Computed values

| compound | case | theory | remark | spread (σ) between samples of the lowest formation energy plus long-range migration barrier, charge +1 [eV] |
|---|---|---|---|---|
| interstitial H in non-crystalline In-Si oxide of metal ratio In:Si = 14:1 | E_F at the CBM, referenced to ½H2 | r2SCAN | a learned potential made the glass; the activation energy is too high, to judge by measurements on In-Ga-Zn oxides | 0.07 |